DFT-r2SCAN run on ordered Cd₀.₅Zn₀.₅S₀.₇₅Te₀.₂₅ (space group Pm, No. 6), Cu_{Zn} (next to 3 S and 1 Te), 1 in every 8 substituted finished: substitution energy E_sub = 1.73 eV
DFT-r2SCAN run on SrIrZn₂ (space group R3m, No. 160), Ba_{Sr}, 1 in every 8 substituted finished: substitution energy E_sub = 0.07 eV
DFT-HSE06 run on NiAl3 (space group Pnma), Ag substituting for Ni, 1 in 8 (remark: doubtful) finished: substitution energy E_sub = 2.29 eV
PET-OMAD-S (machine-learned potential) run on Sc3InAl4N8 (space group Cm), Sn substituting for Al (site 4 of 4), 1 in 8 finished: substitution energy E_sub = 3.58 eV
r²SCAN+rVV10 run on Mg₄La₂PdAu (space group Amm2, No. 38), Pt_{Au}, 1 in every 4 substituted finished: substitution energy E_sub = -0.83 eV
DFT-PBEsol run on Mg2ScSn (space group P4/mmm), Bi substituting for Sn, 1 in 8 finished: substitution energy E_sub = 0.46 eV
SOGGA11 run on Nb₅Si₂P (space group Fmmm, No. 69), Ge_{Si}, 1 in every 8 substituted (remark: doubtful: it includes the strain energy of another functional's geometry) finished: substitution energy E_sub = 0.36 eV
DFT (LDA) run on PbFCl-type CaHCl (space group P4/nmm, No. 129), Br_{Cl}, 1 in every 16 substituted (remark: doubtful: it includes the strain energy of another functional's geometry) finished: substitution energy E_sub = 0.60 eV
DFT-r2SCAN run on Ba₂CuZnO₄ (space group P4/mmm, No. 123), Li_{Cu}, 1 in every 4 substituted finished: substitution energy E_sub = -2.09 eV
N12 run on Zr₅NbC₆ (space group C2/m, No. 12), N_{C} (site 2 of 2), 1 in every 18 substituted finished: substitution energy E_sub = -1.75 eV
rev-vdW-DF2 run on CdHg2Zn2S5 (space group R3m), Bi substituting for Cd, 1 in 4 (remark: doubtful: it includes the strain energy of another functional's geometry) finished: substitution energy E_sub = 1.95 eV
PET-OMAD-S (machine-learned potential) run on monoclinic Zn7MgSe2Te6 (space group No. 8), B dopant on a Zn site (site 6 of 7), on 1 of 14 sublattice sites finished: substitution energy E_sub = 2.78 eV
r²SCAN+rVV10 run on IrGe4 (space group P3121), Au substituting for Ir, 1 in 6 finished: substitution energy E_sub = 1.87 eV
r²SCAN+rVV10 run on wurtzite CdTe, vanadium incorporated on the Cd sublattice, 1 in every 18 substituted (remark: doubtful: it includes the strain energy of another functional's geometry) finished: substitution energy E_sub = 1.09 eV
BEEF-vdW run on ordered Ga₀.₇₅Al₀.₂₅P₀.₈₇₅Sb₀.₁₂₅ (space group P1, No. 1), Mg_{Al} (next to 2 P and 2 Sb), 1 in every 4 substituted (remark: doubtful: it includes the strain energy of another functional's geometry) finished: substitution energy E_sub = 0.41 eV
MS1 run on Sc₅Si₃ (space group P6₃/mcm, No. 193), Hf_{Sc} (8-fold site), 1 in every 30 substituted (remark: doubtful: it includes the strain energy of another functional's geometry) finished: substitution energy E_sub = 0.33 eV
DFT-HSE06 run on V₃GaO₈ (space group P1, No. 1), Se_{O} (site 6 of 8), 1 in every 24 substituted (remark: doubtful: it includes the strain energy of another functional's geometry) finished: substitution energy E_sub = 4.03 eV
optPBE-vdW run on ordered Ga₀.₈Al₀.₂Sb (space group I-4m2, No. 119), Te_{Sb} (site 1 of 3), 1 in every 15 substituted (remark: doubtful: it includes the strain energy of another functional's geometry) finished: substitution energy E_sub = 0.27 eV
r²SCAN+D4+SOC run on In₇As₄Sb₃ (space group R3, No. 146), P_{As} (site 2 of 2), 1 in every 8 substituted (remark: doubtful: it includes the strain energy of another functional's geometry) finished: substitution energy E_sub = 0.09 eV
rVV10 run on SbSI (space group C2/m, No. 12), N_{S}, 1 in every 12 substituted finished: substitution energy E_sub = 2.64 eV
DFT-r2SCAN run on ZrTa₂AlC₂ (space group P6₃/mmc, No. 194), Hf_{Zr}, 1 in every 8 substituted finished: substitution energy E_sub = -0.10 eV
DFT-r2SCAN run on antiferroelectric NaCN (space group Pmmn, No. 59), O_{N}, 1 in every 16 substituted finished: substitution energy E_sub = -0.09 eV
DFT-r2SCAN run on Y₆PtTe₃S₂ (space group C2/m, No. 12), Br_{Te} (site 1 of 2), 1 in every 12 substituted finished: substitution energy E_sub = 0.36 eV
OFR2 run on permingeatite (Cu₃SbSe₄), Pt_{Sb}, 1 in every 4 substituted (remark: doubtful: it includes the strain energy of another functional's geometry) finished: substitution energy E_sub = 0.42 eV
DFT-PBEsol run on A15 Mo₃Ir, In_{Ir}, 1 in every 8 substituted finished: substitution energy E_sub = 1.16 eV
GAM run on Ga₂BAs₂Sb (space group Cm, No. 8), C_{B}, 1 in every 5 substituted finished: substitution energy E_sub = 2.47 eV
AM05 run on Sr₂Ag₂SeTeF₂ (space group P4mm, No. 99), K_{Sr} (site 1 of 2), 1 in every 8 substituted (remark: doubtful: it includes the strain energy of another functional's geometry) finished: substitution energy E_sub = 2.20 eV
r²SCAN+rVV10 run on CuInTe₂ (space group I-42d, No. 122), Ni_{Cu}, 1 in every 10 substituted finished: substitution energy E_sub = 0.56 eV
r²SCAN+D4 run on RaFAt (space group P4/nmm, No. 129), Cl_{F}, 1 in every 8 substituted finished: substitution energy E_sub = 2.40 eV
DFT-PBEsol run on ordered Mg₀.₅Cd₀.₅S₀.₇₅Se₀.₂₅ (space group P3m1, No. 156), Hg_{Cd} (next to 1 S and 3 Se), 1 in every 8 substituted finished: substitution energy E_sub = 0.82 eV
DFT-r2SCAN run on SrPtAl6 (space group P4/mmm), Ag substituting for Pt, 1 in 4 finished: substitution energy E_sub = 2.85 eV
DFT-r2SCAN run on La2GeI2, Br substituting for I in a sheet, 1 in 14 finished: substitution energy E_sub = -0.57 eV